Simulation summary

AlO₃Sc (C2/m, no. 12), (100)-oriented surface, 10.6 Å thin film
functional: r²SCAN
remark: doubtful: it includes the strain energy of another functional's geometry
surface energy γ: 1.93 J m-2

Bi₂In₂Ni₃ (C2/m, no. 12), (001)-oriented surface, 15.7 Å thin film
functional: GGA-PBE
surface energy γ: 0.53 J m-2

O₂Si (I4̄, no. 82), (110)-oriented surface, 12.5 Å thin film
functional: SevenNet-0 (machine-learned potential)
surface energy γ: 1.57 J m-2
experimental value: O2Si (amorphous): mean surface energy 0.259 J/m² (296 K, surface in air, HF solution calorimetry)

AlCu (C2/m, no. 12), (100)-oriented surface, 7.6 Å thin film
functional: MACE-MPA-0 (machine-learned potential)
surface energy γ: 1.21 J m-2

ordered In₀.₂₅Al₀.₇₅As (Cm, no. 8), (010)-oriented surface, 4.1 Å thin film
functional: GGA-PBE
remark: doubtful: it includes the strain energy of another functional's geometry
surface energy γ: 0.51 J m-2

HfS₂ (I4̄2d, no. 122), (110)-oriented surface, 7.8 Å thin film
functional: GGA-PBEsol
remark: doubtful: it includes the strain energy of another functional's geometry
surface energy γ: -0.12 J m-2

Al₂InSb₃ (P3m1, no. 156), (112̄0)-oriented surface, 8.8 Å thin film
functional: GGA-PBE
remark: doubtful: it includes the strain energy of another functional's geometry
surface energy γ: 0.42 J m-2

Al₅Ni (C2/m, no. 12), (100)-oriented surface, 20.0 Å thin film
functional: PET-OMat-S (machine-learned potential)
surface energy γ: 0.67 J m-2

B₂NP (R3m, no. 160), (112̄0)-oriented surface, 5.8 Å thin film
functional: GGA-PBEsol
surface energy γ: 0.20 J m-2

W3Mo (Cmmm), (010) surface, 4.5 Å film
functional: GGA-PBE
surface energy γ: 2.98 J m-2

Ge₂Sb₂Te₅ (Cm, no. 8), (010)-oriented surface, 9.0 Å thin film
functional: WC
remark: doubtful: it includes the strain energy of another functional's geometry
surface energy γ: 0.29 J m-2

InGa2N3 (Cmc21), (100) surface, 15.0 Å film
functional: PW91
remark: doubtful: it includes the strain energy of another functional's geometry
surface energy γ: 1.59 J m-2

gamma-CuI, (110)-oriented surface, 19.0 Å thin film
functional: SevenNet-l3i5 (machine-learned potential)
surface energy γ: 0.10 J m-2

AgCo (P6̄m2, no. 187), (112̄0)-oriented surface, 9.3 Å thin film
functional: r²SCAN
remark: doubtful: it includes the strain energy of another functional's geometry
surface energy γ: 1.10 J m-2

AlGa₂P₃ (Imm2, no. 44), (010)-oriented surface, 17.5 Å thin film
functional: LDA
remark: doubtful: it includes the strain energy of another functional's geometry
surface energy γ: 0.96 J m-2

L12 Ir₃Ta, (111)-oriented surface, 9.1 Å thin film
functional: GGA-PBE
surface energy γ: 2.65 J m-2